Simulation summary

Within DFT-r2SCAN, Sb diffusion via vacancies in HfN [Fm3̄m, No. 225] (substituting for Hf, as a complex with a vacant Hf site) is found to have an antimony Bader net charge in the minimum-energy state of 0.91 e, a m_Sb, lowest-energy state of 0 Bohr magnetons, a relaxation volume Ω_rel of the lowest-energy state of 7.1 Å³ and a d_min(Sb-N) in the lowest-energy configuration of 2.11 Å.